First-principles data

At the PBEsol on r²SCAN+rVV10 geometries level, a free-standing (100) film of 8 cation layers cut from rock salt (Fm-3m) MgO (2×2 cell, with 2 × (O replaced by 2 F) on each face per 35 Å² cell) (remark: not checked against measurements) shows a surface energy (mean of both faces, relative to the crystal and free HF and H2O at 0 K) of -0.43 J/m², an energy relative to the bulk rock salt (Fm-3m) phase and free HF and H2O at 0 K of -58.9 meV per cation, an energy change from the bare film (per O replaced by 2 F, taking up HF and giving off H2O, negative if favorable) of -1.566 eV and a magnitude of the difference between its faces' vacuum levels of 0.01 eV. At the scalar-relativistic r²SCAN level, an isolated system of one neutral cobalt atom and one neutral molybdenum atom (lowest electronic state found, spin-unrestricted) (remark: spin-contaminated, so the true ground state's may differ) shows a net number of unpaired spins (2 Å apart) of 3. At the B3LYP-D4/C-PCM with no outer waters level, [Ru(C2H5O7P2)(H2O)4] (solvent: water) (octahedral, doublet, ligand bound by 2 phosphoryl O, protonated at alcohol O and phosphoryl O; ligand, in any protonation state: 1-hydroxyethane-1,1-diphosphonate) shows a highest harmonic wavenumber of 3793 cm-1. At the transition-state theory with Eckart tunneling on PBE0-D3(BJ)//ωB97X-D3(BJ) level, the abstraction reaction AlH(CH3)2 + NH2 → AlH(CH2)(CH3) + NH3 in the gas phase (remark: overstated, as the saddle lies below the reactants) shows a log10 of the rate constant in cm³ molecule⁻¹ s⁻¹ (100 °C, high-pressure limit) of -9.2, a log10 of the rate constant in cm³ molecule⁻¹ s⁻¹ (200 °C, high-pressure limit) of -9.4, a log10 of the rate constant in cm³ molecule⁻¹ s⁻¹ (300 °C, high-pressure limit) of -9.8 and a log10 of the rate constant in cm³ molecule⁻¹ s⁻¹ (400 °C, high-pressure limit) of -10.2. According to RPBE on rescaled rev-vdW-DF2 geometries, arsenic incorporated at one Si lattice site 4.1 Å beneath the NbSi2(10-12) surface (Si-terminated) (remark: the same calculation in rev-vdW-DF2 missed its lab check on pure metals) has a substitution energy (As taken from gaseous AsH3 minus 3/2 H2, Si returned to solid Si) of -0.01 eV. According to r²SCAN+rVV10, W grown pseudomorphically on Ag(111) (2 monolayers) has a work function of 4.56 eV, a shortest distance from the first layer to substrate Ag of 2.91 Å, a Bader charge per atom of the first layer of 0.15 e, a magnitude of the top layer's Hirshfeld spin moment per atom of 0.00 μB and a top layer's d-band centre relative to the Fermi level of 0.15 eV. According to rev-vdW-DF2 with HSE06 band edges, Y on Hf's site in HfO2 [Pca21] (with the pure elements as reservoirs) (remark: not checked against measurements) has a formation energy with Fermi level in mid gap of 0.38 eV and a most stable charge with Fermi level in mid gap of -1 e. At the ωB97X-D3(BJ) level, the gas-phase reaction Si(CH3)3(NHSi(CH3)3) + Si(NH2)4 → Si(CH3)3(NH2) + Si(CH3)3(NHSi(NH2)3) (second reactant: a molecular model of an amino group; surface modeled: silicon nitride) shows a Si-N distance (reacting bond in the first reactant) of 1.73 Å, a Si-N Mayer bond order (reacting bond in the first reactant) of 1.08, a Hirshfeld charge on the Si at the reaction site in the first reactant of 0.42 e, a Si-N distance (reacting bond in the second reactant) of 1.72 Å, a Si-N Mayer bond order (reacting bond in the second reactant) of 1.18 and a Hirshfeld charge on the Si in the second reactant of 0.46 e. At the DFT-r2SCAN level, cleavage on the (311) plane of Ir [Fm-3m] (cut between atomic planes 1.16 Å apart) shows a traction (at a rigid opening of 1.05 Å) of 33.1 GPa, a traction (at a rigid opening of 1.4 Å) of 25.7 GPa, a traction (at a rigid opening of 1.9 Å) of 15.0 GPa, a traction (at a rigid opening of 2.6 Å) of 6.01 GPa and a traction (at a rigid opening of 3.6 Å) of 1.41 GPa. At the DFT-HSE06 level, substitutional iron on the silicon site (Fe_{Si}) in Si2N2O [Cmc21] (charge 0, spin 2, about C1 symmetry, nucleus: Si with 1 O at 1.62 Å and 3 N at 1.71 to 1.73 Å, 2.98 Å from the atom with the most spin) (remark: the isotropic part lacks core polarization) shows an isotropic ²⁹Si hyperfine coupling a of -5.43 MHz and an axial ²⁹Si hyperfine coupling b (A∥ = a + 2b) of -0.73 MHz. According to rev-vdW-DF2//r²SCAN+rVV10, the reaction La* + SnCl4(g) → [1 Sn in La's place, with 1 Cl adsorbed]* + LaCl3(g) at a top La atom (originally bonded to 6 O) on La2O3(0001) (hexagonal, bare surface) (1.20 nm² cell) (remark: not checked against measurements) has a reaction energy of the conversion of 0.74 eV. At the r²SCAN+rVV10 level, the CoSi2/Al0.67Sc0.33N/CoSi2 stack in short circuit ((0001)-oriented wurtzite film, Si-terminated (111) electrodes) (8 cation planes thick, ordered alloy with zigzag chains of the rarer cation, fluorite-type CoSi2 strained to fit the film, abrupt single-domain model) (remark: not checked against measurements; an electrode reconstructed) shows an out-of-plane electric field in the film (negative if it opposes the polarization) of 1.0 MV/cm.